First-principles data

Ti2VO6 in P42/mnm by HSE06 => calculated energy gap between occupied and unoccupied states 2.230 eV, largest local spin magnetic moment μ_spin 0.844 μ_B